Computed values

## Al$_{6}$CrTi$_{11}$N$_{6}$ (space group No. 157)
r2SCAN results
average volume per atom: 13 A^3/atom

## LuNiO3 (space group Cmc21)
r2SCAN results
bulk elastic modulus: 164 GPa

## HfAlBO$_{5}$ (space group No. 129)
r2SCAN results
net spin moment: 0.0 Bohr magnetons per atom

## Li2Ti3VN6 (space group C2/m)
PBEsol results
elastic shear modulus: 175 GPa
modulus of elasticity: 415 GPa

## tin monoxide (space group No. 31)
r2SCAN+rVV10 results
bulk elastic modulus: 21 GPa
measured: SnO (P4/nmm): bulk modulus 35 GPa

## Nb$_{9}$CrO$_{7}$ (space group No. 123)
r2SCANh results
formation enthalpy: -1.8 eV/atom

## Sc$_{2}$MgNa$_{2}$Te$_{5}$ (space group No. 12)
r2SCAN+rVV10 results
first-step mass loss due to Te release: 16.0 %

## ordered Sn$_{0.25}$Ge$_{0.25}$Si$_{0.5}$ (space group No. 11)
r2SCAN results
average volume per atom: 25 A^3/atom